DFT results

Crystal	Space group	Theory	Result
LiGaO2	Cm, monoclinic	r2SCAN	vertical energy spacing from the valence band edge to the next band below 0.79 eV; closest approach in energy of the top valence band to the next lower band around the VBM 0.67 eV; splitting between the spin-up and spin-down valence band maxima 0.00 eV
Zr3SnO8	Pmmm, orthorhombic	a calculation of effective masses (r2SCAN on HSE06's structure, without spin-orbit coupling)	vertical energy spacing from the valence band edge to the next band below 0.60 eV